First-principles data

Calculations on Ta2TiWCo8 (P-4m2) (at 2 GPa) with DFT-LDA yield an electronic density of states near the Fermi level (within about 0.4 eV) of 1.572 states/eV per atom, a spin polarization near EF of -7.02 % and a largest on-site spin moment of 0.269 μB.
With GFN1-xTB (tight binding), we obtain for NbMo3S3Se5 (P3m1) (at 1 GPa) (remark: doubtful: it relaxed to a cell whose proportions differ from the given one's by over 8%) an electronic density of states near the Fermi level (within about 0.4 eV) of 0.319 states/eV per atom.
With AM05, we obtain for TiNiSi-type MnCoSi (+1% biaxial strain parallel to (001)) an electronic density of states near the Fermi level (within about 0.4 eV) of 0.716 states/eV per atom, a spin polarization near EF of -21.93 % and a largest on-site spin moment of 2.781 μB. Experiment gives unstrained MnCoSi (TiNiSi type, Pnma) an ordered moment of 3 μB (for Mn, approximate).
With HSE, we obtain for Ba4Cu2Au (P1) (Cm order) an electronic density of states near the Fermi level (within about 0.4 eV) of 0.677 states/eV per atom.